Computed values

With HSE12s, we obtain for Hg substituting for Au (10-fold site) in PdAu6 (P4/mmm) (1 in 24) a near-Fermi-level density of states (DOS, window half-width ≈ 0.4 eV) of 0.223 states/eV per atom.
With DFT-PBEsol, we obtain for the (010) surface of BaO6Cl2 (Fdd2) (13.3 Å film) an electron affinity (EA) of 2.09 eV.
Calculations on a (110) slab of tetragonal Ir₄PtAl₅ (P4/mmm, #123) (8.3 Å film) with MS-B86bl (remark: doubtful: it includes the strain energy of another functional's geometry) yield a surface energy σ of 2.22 J m⁻².
With SevenNet-0 (machine-learned potential), we obtain for Sr2Ca3Bi2O2 (P-4m2) a polycrystalline transverse sound velocity of 1.931 km s⁻¹ and a Debye temperature derived from elastic moduli of 214.6 K.
With DFT-r2SCAN, we obtain for a (11-20) slab of hexagonal Ir₃Co (P-6m2, #187) (8.1 Å film) a magnetization M of 0.59 μB per atom.
With PET-OMat-S (machine-learned potential), we obtain for orthorhombic Mg₅Sn₂ (Ibam, #72) a compression modulus of 42 GPa.
Calculations on the neutral point defect Al_Ta in cubic TaAl₇ (Fm-3m, #225) (64-atom cell) with optB88-vdW yield a near-Fermi-level density of states (DOS, window half-width ≈ 0.4 eV) of 0.547 states/eV per atom.
With r2SCAN+rVV10, we obtain for a (100) slab of orthorhombic BiFeO₃ (8.3 Å film) (remark: not the ground state) a surface energy σ of 0.97 J m⁻².
With DFT-PBEsol, we obtain for trigonal BiGaTeO₆ (P312, #149) a formation energy of -1.42 eV/atom.
With DFT-PBEsol, we obtain for the point defect Sb_As in hexagonal Hf₄C₂AsS (P-6m2, #187) (1 in 4) a near-Fermi-level density of states (DOS, window half-width ≈ 0.4 eV) of 0.340 states/eV per atom.
Calculations on monoclinic ScHfZr₂N₄ (P2/m, #10) with DFT-PBEsol yield a near-Fermi-level density of states (DOS, window half-width ≈ 0.4 eV) of 0.278 states/eV per atom.
Calculations on a two-dimensional (2D) nanosheet of Pd₅BiSe₂ with DFT-r2SCAN yield a work function of 4.89 eV.
Calculations on the point defect Ga_Ti in α-Ti (P6₃/mmc, #194) (5.56% Ga) with WC yield a near-Fermi-level density of states (DOS, window half-width ≈ 0.4 eV) of 1.267 states/eV per atom.
Calculations on monoclinic Y₃PSbAs (C2/m, #12) with DFT (LDA) (remark: doubtful: it includes the strain energy of another functional's geometry) yield a formation energy of -1.49 eV/atom.
With SevenNet-0 (machine-learned potential), we obtain for the neutral point defect Mg_Zn in orthorhombic Sr₃Mg₉Zn₂ (Immm, #71) (42-atom cell, from the pure elements) an E_form of 0.31 eV.
Calculations on a (10-10) slab of trigonal Co₂Ni₂Cu (P-3m1, #164) (8.5 Å film) with DFT (LDA) yield a work function of 4.42 eV.
Calculations on the point defect C_N (site 2 of 2) in tetragonal Ga₄N₃P (I-42m, #121) (16.7% C) with DFT-r2SCAN yield a lattice parameter a of 4.722 Å, a c lattice constant of 9.649 Å, an average nearest-neighbor distance at the 4-coordinate dopant site of 2.001 Å and a per-atom volume change ΔV/V_0 of 0.822 %.
With DFT-PBEsol, we obtain for the neutral point defect Zn_Cu in trigonal Ca₃Cu₂Zn₂Sb₄ (P-3m1, #164) (44-atom cell, from the pure elements) an E_form of 0.49 eV.
Calculations on the point defect Ga_C in monoclinic Sr₂CN₂ClBr (Cm, #8) (25% Ga) with TM yield a total spin moment per cell of 1 Bohr magnetons and a highest spin moment of any atom of 0.460 Bohr magnetons.
Calculations on trigonal BaTiAs₂O₈ (P-3, #147) with DFT-r2SCAN yield a lattice parameter a of 5.108 Å, a c lattice constant of 7.653 Å, a density ρ of 4.446 g/cm³ and an average nearest-neighbor distance ⟨d_NN⟩ of 1.818 Å.
With DFT-PBEsol, we obtain for tetragonal ZrAl₂Si (I4/mmm, #139) (remark: without LO-TO splitting) a top zone-centre optical mode of 338 cm-1.
Calculations on the neutral point defect V_C in hexagonal Mn₄ZnGaC₂ (P-6m2, #187) (32-atom cell) with DFT-r2SCAN yield an average displacement of first-nearest-neighbor atoms away from the defect site of 0.040 Å and a largest atomic shift in the host crystal of 0.051 Å.
With HSE03, we obtain for a two-dimensional (2D) nanosheet of monoclinic ordered Hf₀.₅Zr₀.₅SSe (C2/m, #12) (5 layers) a calculated band-gap energy of 1.22 eV.
With DFT-PBEsol, we obtain for a (101) slab of tetragonal Cs₂TeI₄ (I4/mmm, #139) (6.4 Å film) an electron affinity (EA) of 3.28 eV.